DFT results

Task: estimate the LAK on r2SCAN geometries result for a Zn atom (neighbours O at 1.96, 1.97, 1.97 and 2.38 Å; nearest metal In at 3.04 Å; 2.77 Å from the defect) at an O vacancy (charge +2; the missing O was bonded to 1 Ga and 2 Zn; nearest metals Zn at 2.2 Å, Ga at 2.5 Å, Zn at 2.8 Å, Ga at 3.1 Å and Ga at 3.5 Å) in am-InGaZnO4 (remark: such values missed their lab check; a learned potential made the glass).
Answer: ⁶⁷Zn quadrupolar coupling constant C_Q 46.3 MHz and quadrupolar asymmetry 0.30

Q: What does r2SCAN+rVV10 give for a gain peak (mostly the symmetric N-H stretch of NH2 bonded to two Ru) in the infrared difference spectrum (after less before, reacting groups only, field normal to the surface, 20 cm-1 line width) of the step NH3 → NH2* + H* (NH3 dissociates at a bond to H) on clean Ru(0001) (1.0 nm² cell) (remark: not checked against measurements; the product may have lower forms)?
A: The IR intensity increase ΔI per cell, as one line of the same peak height is 1.8 km/mol.

Q: What does B2GP-PLYP-D3(BJ)//ωB97X-D3(BJ) give for the gas-phase dissociative ionization e⁻ + SnMeCl3 → SnMeCl2 + Cl⁺ + 2 e⁻ (remark: not checked against measurements)?
A: The thermochemical onset at 0 K is 16.62 eV.

Task: estimate the binary-encounter-Bethe (BEB) theory on Hartree-Fock orbitals with an ωB97M-V threshold result for gaseous Ti(C5Me5)(OMe)2 (name: dimethoxo(pentamethylcyclopentadienyl)titanium) (remark: not checked against measurements; Hartree-Fock's electronic state may differ from DFT's).
Answer: Maxwellian electron-impact ionization rate coefficient at Te = 2 eV 2.1e-15 m³/s, Maxwellian electron-impact ionization rate coefficient at Te = 3 eV 1.1e-14 m³/s, Maxwellian electron-impact ionization rate coefficient at Te = 5 eV 5.3e-14 m³/s and Maxwellian electron-impact ionization rate coefficient at Te = 10 eV 2.5e-13 m³/s

Task: estimate the r2SCAN meta-GGA result for Na dissolved in NiAl in No. 221 (rich limits set by the pure elements or spontaneous vacancies, ignoring other compounds) (remark: this method missed its lab check; this route is in doubt).
Answer: equilibrium Ea for Ni-vacancy-assisted diffusion from the ground-state site, Ni-rich 5.50 eV, equilibrium activation energy Q for diffusion via Al vacancies in the Ni-rich limit, measured from its lowest-energy site 2.93 eV, equilibrium activation energy Q for diffusion via Ni vacancies in the Al-rich limit, measured from its lowest-energy site 2.78 eV and equilibrium Ea for Al-vacancy-assisted diffusion from the ground-state site, Al-rich 4.44 eV

Task: estimate the r2SCAN with half a core hole result for an O atom (neighbours In at 2.11 Å (which has 6 O), In at 2.17 Å (6 O), In at 2.17 Å (6 O)) in amorphous In-Ga-O with In:Ga = 3:1 (defect-free, quenched sample 4, 1 eV broadening, energy scale calibrated to ZnO's measured peak) (remark: not checked against measurements; a learned potential made the glass).
Answer: O K-edge XAS peak cross-section (1st of 2 peaks) 1.13 Mb and O K-edge XAS intensity at the top of peak 2 of 2 (as a cross section) 1.05 Mb

Task: estimate the B3LYP-D4/C-PCM with no outer waters result for aqueous [Si(H2SiO4)(H3SiO4)(OH)2]⁻ (tetrahedral, singlet, ligand bound by 2 O, protonated at O ×5; ligand, in any protonation state: silicate).
Answer: length of the O–H bond to the most positive H atom 0.968 angstrom, vibrational zero-point energy 296.3 kJ/mol and number of atoms coordinated to Si 4

Task: estimate the PBEsol (partly with r2SCAN force constants) + T-matrix and Boltzmann transport result for Si-site vanadium in 4H-SiC (4H polytype, quasi-cubic (k) Si site, charge -1, 2 unpaired electrons, no free-carrier scattering, 1e20 defects/cm³, averaged over directions) (remark: the same calculation in r2SCAN missed its lab check on dopants that give free carriers; the defect's scattering is probably a little low; leaves out scattering by the defect's spin or reorientation; from a small supercell, whose images affect the defect strongly; sensitive to a small gap between the defect's levels).
Answer: kL (T = 200 K) 343 W/(m·K), kL (T = 400 K) 142 W/(m·K) and kL (T = 600 K) 95.2 W/(m·K)

Q: What does HSE06 on r2SCAN+rVV10 geometries give for a freestanding ZrO2 membrane with (110) faces and 6 cation layers, derived from the tetragonal P42/nmc polymorph (indexed on a 3.6 × 3.6 × 5.2 Å cell, with 4 H2O taken up on each face per 26 Å² cell) (remark: not checked against measurements; some molecules are loosely bound and turn easily; sensitive to the arrangement of H)?
A: The absolute electrostatic potential energy difference between the vacuum regions on either side of the slab is 0.00 eV and the Δ(E_vac − E_VBM) relative to the bare film (bulk VBM, mean of the two faces) is -1.38 eV.

Task: estimate the HSE06 hybrid DFT result for Hf-site Sn in m-HfO2 (charge -2).
Answer: 7th shortest Sn–O interatomic distance 2.58 angstrom and spring constant along the line from tin to the 7th closest oxygen atom 0.1 eV/Å²

Task: estimate the ωB97M-V//ωB97X-D3(BJ) result for gaseous Pt(CO)(CNMe) (name: carbonyl(methyl isocyanide)platinum) (remark: not checked against measurements).
Answer: IP_ad 7.65 eV

Q: What does optB88-vdW//PBE0-D3(BJ) give for the gas-phase reaction CH3NCHC(CH2)OH → CH3NCHCCH + H2O (remark: the same calculation in ωB97M-V missed its lab check on main-group barriers)?
A: The enthalpy barrier at 298 K for one step is 328.0 kJ/mol.

Q: What does harmonic transition-state theory on optB88-vdW//rev-vdW-DF2 give for dissociation of adsorbed RhCl2 into adsorbed RhCl and an adsorbed Cl atom on Si-terminated MnP-type RhSi(011) (axes b < a < c) (remark: the same calculation in rev-vdW-DF2 missed its lab check on barriers; no saddle was found on the path)?
A: The log10 of the reverse rate coefficient in s⁻¹ per surface site at 300 °C, for unit coverages of the reacting species is 8.8.

Q: What does HSE06 (relaxed in HSE06) give for nitrogen incorporated in place of oxygen in an amorphous oxide of In, Ga and Zn in the atomic ratio 2:1:3 (at an O site originally bonded to Zn at 1.85 Å, Zn at 2.10 Å, In at 2.15 Å) (remark: a learned potential made the glass; not checked against measurements, and a related check on crystals missed; one site in one model)?
A: The effective correlation energy U is -0.49 eV.

Q: What does DFT (PBEsol) give for Pd/Mo(110) (single adatom) (remark: the same calculation in r2SCAN+rVV10 missed its lab check on metal adatoms)?
A: The Ead, free-atom reference (negative for exothermic adsorption) is -4.830 eV.

Task: estimate the LAK + Boltzmann transport with a constant mean free path result for half-Heusler MgCuSb in No. 216 (r2SCAN structure) (remark: not checked against measurements).
Answer: relative resistivity change in a transverse magnetic field (orbital effect, averaged over three axes, B times mean free path of 100 T nm) 2.2 %, relative resistivity change in a transverse magnetic field (orbital effect, averaged over three axes, B times mean free path of 1000 T nm) 89 %, longitudinal orbital MR (three-axis average, field × mean free path = 100 T nm) 1.4 % and longitudinal orbital MR (three-axis average, field × mean free path = 1000 T nm) 22 %

Task: estimate the r2SCAN+rVV10 result for HfCl4 adsorbed on a full inhibitor layer of butanal (bound by butanal → C4H7O* + ½ H2; 5.6 per nm²) on bare TiN(100) (1.78 nm² cell).
Answer: minimum interatomic distance between Hf of the adsorbed molecule and H of the inhibitor layer 3.22 angstrom, Hf height of the precursor above the pristine layer's top heavy atom 1.6 angstrom and net molecular charge in the adsorbed state (Bader partitioning) 0.00 e

Q: What does r2SCAN+rVV10 give for the band of the O-H stretch of hydrogen-bonded OH bonded to Si (one mode per cell) at the reacting site after the step O-H* + O-MoCl4* → (O)2MoCl3* + HCl (earlier: MoCl5 binds at O-H and loses Cl as HCl) on OH-terminated amorphous SiO2 (4.1 OH nm⁻²) (1.5 nm² cell) (remark: such values missed their lab check in r2SCAN+rVV10; one small patch, and a learned potential made the glass; the product may have lower forms)?
A: The harmonic vibrational frequency is 3509 cm^-1 and the harmonic wavenumber after deuteration (H → D) is 2560 cm^-1.

Q: What does r2SCAN meta-GGA give for near-interfacial V_O in an amorphous SiO2/InGaZnO4 bilayer, both layers amorphous (0.8 Å into the amorphous InGaZnO4 from interface 1, total charge 0, reaction: among the atoms of the O vacancy + H2, a step that breaks Ga-H, In-O, In-O, In-Si and O-H and forms Ga-H, In-O, In-O and Si-H) (remark: one path at one site in one model; not checked against measurements)?
A: The energy of reaction (final minus initial state) is -0.28 eV.

Q: What does HSE06 hybrid DFT give for P on Hf's site in HfZrO4 in P21 (an ordered alloy) (remark: the host's gap may be too narrow; this method missed its lab check)?
A: The (−/+) CTL above the VBM is 3.37 eV and the (−/+) CTL below the CBM is 2.38 eV.

Task: estimate the HSE06 on r2SCAN geometries result for β-Ga2O3 (C2/m) with F on 2.78% of the O sites (1.6×10²¹ cm⁻³) (periodic array of neutral dopants, site beside 3 Ga (1 of them tetrahedral), at the undoped r2SCAN lattice, site symmetry m, no spin-orbit coupling) (remark: this method missed its lab check; another form is close in energy, and other methods may prefer it).
Answer: a-axis optical mass m*_opt (undoped host, rigid bands, same electron concentration) 0.482 m_e, m_opt,b of the pristine host under rigid-band electron doping to the same carrier concentration 0.460 m_e and optical (conductivity) effective mass of electrons in the c* direction (undoped host, RBA, same carrier density) 0.457 m_e

Task: estimate the r2SCAN meta-GGA result for Au on Ga's site in β-Ga2O3 in C2/m (in its lowest form at each charge) (remark: the supercell may bias an open shell's anisotropy; not checked against measurements).
Answer: min eig(Pij), elastic dipole tensor, q = +1, EF − E_VBM = 0 (positive for expansion) 3.9 eV, elastic dipole tensor, middle principal component, q = +1, EF at VBM, positive if the defect expands the lattice 6.2 eV and P_max(q = +1, EF = E_VBM), largest eigenvalue of the elastic dipole tensor (positive = expansion) 12.3 eV

Q: What does DD-PBE0 on HSE06 geometries give for Si-site P adjacent to Si-site P in β-Si3N4 (charge +1, spin 1/2, about C1 symmetry, nucleus: Si with 4 N at 1.73 to 1.76 Å, 2.94 Å from the atom with the most spin) (remark: this charge is never the stable one; the isotropic part lacks core polarization)?
A: The ²⁹Si a_iso is -21.2 MHz and the ²⁹Si anisotropic HFCC A_aniso (A∥ = A_iso + 2A_aniso) is -0.87 MHz.

Task: estimate the LAK on r2SCAN geometries result for a Ga atom (bonded to 4 O; 3.54 Å from the defect) at an O vacancy holding one H (charge -1; as H on metal; the missing O was bonded to 3 In and 1 Zn; nearest metals Ga at 1.6 Å, In at 1.7 Å, In at 2.4 Å, Zn at 3.0 Å and In at 3.6 Å) in In-Ga-Zn oxide (amorphous, 2:1:1 metal atomic ratio) (remark: such values missed their lab check; a learned potential made the glass; metals trap two of the electrons, and in HSE06 such forms are almost never as stable as charge +1).
Answer: C_Q(⁷¹Ga) -11.0 MHz